First-principles data

crystal	space group	method	computed bandgap [eV]
Ru5PdSi4	P4/mmm	r2SCAN	0.00